Computed values

compound; symmetry; case; theory; remark; result
Hf2CrN3; #164; Mn_{Cr}, substituted fraction x = 1/8; OFR2; -; "D(E) averaged from about 0.4 eV below to about 0.4 eV above EF 0.280 states/eV per atom; spin polarisation of the electronic states near the Fermi level -26.93 %; M_tot per cell 18.92 μB; maximum atom-resolved spin moment 3.951 μB"
Ba4PtPdBr2; #10; neutral Pd_{Br} (site 2 of 2), 32-site supercell, all Δμ = 0 relative to the elemental phases; r2SCAN+SOC; doubtful: it includes the strain energy of another functional's geometry; E_form 3.44 eV
WMoSe2Te2; #8; two-dimensional structure, 2L; LDA; -; EA 4.08 eV
BaCaCoN2; #12; -; r2SCAN; -; volume per atom 19.2 Å³ per atom